First-principles data

[HSE06 ΔSCF on r2SCAN geometries] non-crystalline In–Ga–Zn oxide with [In]:[Ga]:[Zn] = 1:4:1, O atom (of a hydroxyl; neighbours Ga at 1.97 Å (which has 5 O), Ga at 2.08 Å (5 O), Ga at 2.11 Å (5 O); H at 0.990 Å; 0.99 Å from the defect) at interstitial H (charge -1; as a hydroxyl; nearest metals Ga at 2.3 Å, Ga at 2.5 Å, Ga at 2.5 Å, Ga at 2.6 Å and Ga at 2.7 Å) (remark: a learned potential made the glass; it may ionize in a larger cell; metals trap two of the electrons, and in HSE06 such forms are almost never as stable as charge +1; without the cell's charged background, about 0.2 eV higher per unit of positive charge): O 1s core-level shift (CLS) from the mean O binding energy in the pristine film = 1.26 eV
[r2SCAN-D4/SMD//B3LYP-D4] Ga–Sb oxidation by Br₂(aq) in GaSb modeled as the Ga(OH)₂(H₂O)-SbH₂ cluster, 3 further explicit waters, etchant at 1 mol/L, an alternative to the lowest path found, one-step oxidation (remark: this method missed its lab check; the metal has fewer neighbors than in many solids, so may react far more easily than its film; the metal may hold too few waters; ωB97M-V's barriers on metals are below measured ones): activation free energy at 25 °C (largest rise from the reactants or any earlier minimum) = 0.0 kJ mol⁻¹
[RPBE] diffusion of the pair of substitutional S and a vacancy on Si sites along the Σ5 (210)[001] symmetric tilt grain boundary in fluorite NiSi2 (remark: not checked against measurements): migration energy along [001] = 1.42 eV, migration energy along [1-20] = 1.42 eV, lowest-direction migration energy relative to bulk = 0.05 eV, migration barrier in the easiest direction minus the bulk's, plus the segregation energy = -0.86 eV
[optB88-vdW//rev-vdW-DF2] AlH(CH₃)₂* dissociation to AlH(CH₃)* and CH₃* on Al–Ir-terminated IrAl(110) with an adlayer of 3.9 Al atoms nm⁻², 1.02 nm² cell (remark: the same calculation in rev-vdW-DF2 missed its lab check on clean surfaces' barriers; it may split as it lands; the saddle is mainly another motion than the bond's breaking): activation barrier relative to the adsorbed reactant = 0.75 eV
[r²SCAN] cubic CTa (#225), Ir atom occupying a C lattice site (remark: not checked against measurements): dissolution energy of Ir with bulk Ir and diamond as reference states = 4.93 eV
[r²SCAN] Si (#227), ordered alloy with tellurium at a site fraction x = 1/16 on the silicon sublattice, neutral Si15Te cell of symmetry R3m, in shear on (111) along [11-2], other stresses relaxed (remark: the cell distorts with no load, and only one orientation of that was followed; a metastable form, as the cell has a lower one with no load): ε_⊥ (normal to the slip plane) at shear strain γ = 1.4% = 0.0 %, ε_⊥ (normal to the slip plane) at shear strain γ = 3.5% = 0.0 %, ε_⊥ (normal to the slip plane) at shear strain γ = 7% = 0.0 %, ε_⊥ (normal to the slip plane) at shear strain γ = 8.8% = 0.1 %, ε_⊥ (normal to the slip plane) at shear strain γ = 9.6% = 0.1 %, ε_⊥ (normal to the slip plane) at shear strain γ = 10.1% = 0.0 %
[PBEsol on HSE06 geometries] HfZrO4 (Pc), Ta on Hf's site next to a vacancy of O, polar orthorhombic phase, Hf and Zr in alternate (001) planes, charge 0, spin 1/2, on the O site with 2 Hf and 2 Zr at a mean 2.19 Å, about C1 symmetry, nucleus: Ta with 6 O at 2.03 to 2.18 Å, part of the defect and with the most spin (remark: transition-metal guests' couplings missed their lab check; the orbital term is left out, and may be large; the isotropic part lacks core polarization): ¹⁸¹Ta anisotropic hyperfine parameter b (A∥ = a + 2b) = -47.3 MHz
[GGA-PBEsol] adsorbate-free W(110), band of the umbrella of CH3 bonded to N (mixed with the antisymmetric deformation of CH3 bonded to Si and W; 2 modes per cell) at the reacting site after the step SiMe3(NMe2) → SiMe3* + NMe2*, 1.1 nm² cell (remark: such values missed their lab check in r2SCAN+rVV10; the product may have lower forms): harmonic vibrational frequency (intensity-weighted average) = 1380 1/cm
[HSE06-D3(BJ)//r2SCAN+rVV10] fluorine-covered α-cristobalite SiO₂(101) at 4.9 F atoms/nm², etch step (*O)2SiF2 + Cl2(g) → (*O)SiClF2 + *OCl (Cl2 breaking the Si-O back bond; once the site has reacted with 1 HF), 1.63 nm² cell (remark: not checked against measurements): E_ads = E(surface + reactant) − E(surface) − E(reactant) = -0.27 eV, product energy minus the sum of the isolated reactant energies = 1.11 eV, reaction energy from separated reactants to product at the most favorable site found = 1.06 eV
[r2SCAN (VASP)] hexagonal CSi (#186), one O atom in place of C at a (4,4) stacking fault (quadruple Shockley type) on the (0001) plane, 4H polytype, Zhdanov numbers counted towards the Si face, charge 0, relative to its cubic site in the bulk (remark: not checked against measurements; a lower structure may be missing): relative energy of the site with local hexagonal stacking 0.9 Å from the fault midplane on the cation-face side = 0.058 eV, site energy at 1.6 Å from the fault center toward the anion face (cubic stacking) = -0.068 eV, relative energy of the site with local cubic stacking 3.5 Å from the fault midplane on the cation-face side = -0.269 eV, site energy at 4.1 Å from the fault center toward the anion face (cubic stacking) = -0.263 eV, site energy E_site in hexagonal (ABA) stacking at a distance of 14.2 Å from the central plane of the fault in the anion-face direction = 0.160 eV
[LDA] Zn+W co-substituted ZrO₂ with the tetragonal P42/nmc structure (cation-site fractions: 6.25% Zn, 6.25% W), stress-free, one quasi-random Zr28Zn2W2O64 cell (remark: the same calculation in r2SCAN+rVV10 missed its lab check): ΔE relative to the polar Pca2_1 phase = 2.1 meV per formula unit
[r²SCAN] non-crystalline In–Ga–Zn oxide with [In]:[Ga]:[Zn] = 5:1:6, O atom (bonded to 1 In, 1 Ga and 1 Zn; 3.25 Å from the defect) at two interstitial H from a split H2 (charge 0; as one H on metal and a hydroxyl; the metals nearest to either H are Zn at 1.7 Å, Zn at 1.8 Å, In at 2.7 Å, Zn at 2.7 Å and Zn at 2.7 Å) (remark: such values missed their lab check; a learned potential made the glass): NQCC C_Q for ¹⁷O = 4.95 MHz, electric-field-gradient (EFG) asymmetry η = 0.59